Simulation summary

When P-doped CdTe (10^16.8 cm⁻³) grown at 410 °C with an anion share of 0.42 is calculated with VASP (PBEsol with hybrid band edges), the log₁₀(p/cm⁻³) is 16.70, the base-10 logarithm of the equilibrium solubility in cm⁻³ is 15.92 and the supersaturation expressed as a chemical potential difference is 0.231 eV.
When GaAs, doped with 10^16.5 cm⁻³ Mg and 10^15 cm⁻³ O, grown at 800 °C with anion share 0.05 is calculated with HSE (33% exact exchange) defect energies with PBEsol corrections in mass action, the log₁₀(p/cm⁻³) is 16.49 and the log₁₀(compensating charge density/cm⁻³) is 14.23.
When ZnTe with 36% MgTe, doped with 10^18.5 cm⁻³ P, grown at 750 °C with anion share 0.67 and 10^−1 bar of hydrogen, annealed at 450 °C is calculated with VASP (PBEsol with hybrid band edges), the log₁₀(p/cm⁻³) is 17.34 and the supersaturation expressed as a chemical potential difference is 0.287 eV.
We ran our DFT code (r2SCAN) on SnSe grown in a hydrogen ambient (10^−2 bar, 300 °C, anion share 1) with Na at a doping level of 10^19.03 cm⁻³ and given a post-growth anneal at 250 °C and found that its log₁₀(p/cm⁻³) is 19.43, its base-10 logarithm of the equilibrium solubility in cm⁻³ is 19.93 and its supersaturation expressed as a chemical potential difference is -0.184 eV.